According to r²SCAN+rVV10, amorphous Si42Al23Mg23Sr12 oxynitride with 44% N (remark: a learned potential made the glass; this method failed its lab check; its conductivities tend to be low) has an Allen–Feldman κ at 600 K of 1.23 W/(m K).
At the r²SCAN+rVV10 level, non-crystalline In0.76Zn0.24O1.38 (remark: a learned potential made the glass) shows a mass density (ρ) of 6.65 g cm⁻³.
According to r²SCAN+rVV10, non-crystalline Se45Te28Ge27 (remark: a learned potential made the glass; this method failed its lab check; its conductivities tend to be low) has an Allen–Feldman κ at 100 K of 0.117 W/(m K), an Allen–Feldman κ at 150 K of 0.123 W/(m K), an Allen–Feldman κ at 200 K of 0.126 W/(m K), an Allen–Feldman κ at 250 K of 0.128 W/(m K), an Allen–Feldman κ at 400 K of 0.129 W/(m K) and an Allen–Feldman κ at 500 K of 0.130 W/(m K).
According to r²SCAN+rVV10, non-crystalline SiO2-TiO2-ZrO2 (25 mol% TiO2 and 25 mol% ZrO2, balance SiO2) (remark: a learned potential made the glass) has a vibrational specific heat (harmonic, T = 100 K) of 0.229 J g⁻¹ K⁻¹, a vibrational specific heat (harmonic, T = 150 K) of 0.358 J g⁻¹ K⁻¹, a vibrational specific heat (harmonic, T = 200 K) of 0.463 J g⁻¹ K⁻¹, a vibrational specific heat (harmonic, T = 250 K) of 0.546 J g⁻¹ K⁻¹, a vibrational specific heat (harmonic, T = 300 K) of 0.613 J g⁻¹ K⁻¹ and a vibrational specific heat (harmonic, T = 400 K) of 0.709 J g⁻¹ K⁻¹.
At the r²SCAN with HSE06's shift level, non-crystalline Se82P11Si7 (remark: a learned potential made the glass) shows a refractive index n at λ = 1550 nm of 2.565.
At the r²SCAN+rVV10 level, amorphous As26Ge20Se54 (remark: a learned potential made the glass; this method failed its lab check; its conductivities tend to be low) shows an Allen–Feldman κ at 100 K of 0.129 W/(m K), an Allen–Feldman κ at 150 K of 0.138 W/(m K), an Allen–Feldman κ at 200 K of 0.142 W/(m K), an Allen–Feldman κ at 250 K of 0.145 W/(m K), an Allen–Feldman κ at 400 K of 0.147 W/(m K) and an Allen–Feldman κ at 500 K of 0.148 W/(m K).
At the HSE06 level, Ru on Hf's site in amorphous Hf2Si2O5N2 (mean over sites) (remark: this method missed its lab check in oxides; a learned potential made the glass; only 3 of 6 sites gave a value) shows an ε_vert(0→+1) − E_VBM of 0.13 eV and a vertical trap depth below the conduction band edge for q = 0 → +1 of 4.27 eV.
According to r²SCAN+rVV10, non-crystalline Se55Sb40S5 (remark: a learned potential made the glass) has a mass density (ρ) of 5.11 g cm⁻³.
According to r²SCAN+rVV10, amorphous Y51Zr29Lu12Ti8 oxide (remark: a learned potential made the glass) has an electronic dielectric constant of 4.24 and an ε_static of 20.3.
According to r²SCAN+rVV10, non-crystalline In2O3-SnO2-Al2O3 (molar ratio 38.8:45:16.3) (remark: a learned potential made the glass) has a vibrational specific heat (harmonic, T = 500 K) of 0.474 J g⁻¹ K⁻¹ and a vibrational specific heat (harmonic, T = 600 K) of 0.491 J g⁻¹ K⁻¹.
At the r²SCAN+rVV10 level, non-crystalline In0.93Zn0.07O1.465 (remark: a learned potential made the glass) shows a vibrational specific heat (harmonic, T = 100 K) of 0.168 J g⁻¹ K⁻¹, a vibrational specific heat (harmonic, T = 150 K) of 0.242 J g⁻¹ K⁻¹, a vibrational specific heat (harmonic, T = 200 K) of 0.297 J g⁻¹ K⁻¹, a vibrational specific heat (harmonic, T = 250 K) of 0.337 J g⁻¹ K⁻¹, a vibrational specific heat (harmonic, T = 300 K) of 0.365 J g⁻¹ K⁻¹ and a vibrational specific heat (harmonic, T = 400 K) of 0.399 J g⁻¹ K⁻¹.
At the r²SCAN+rVV10 level, non-crystalline Ge38Se34S28 (remark: a learned potential made the glass; this method failed its lab check; its conductivities tend to be low) shows an Allen–Feldman κ at 100 K of 0.155 W/(m K), an Allen–Feldman κ at 150 K of 0.169 W/(m K), an Allen–Feldman κ at 200 K of 0.176 W/(m K), an Allen–Feldman κ at 250 K of 0.180 W/(m K), an Allen–Feldman κ at 400 K of 0.184 W/(m K) and an Allen–Feldman κ at 500 K of 0.185 W/(m K).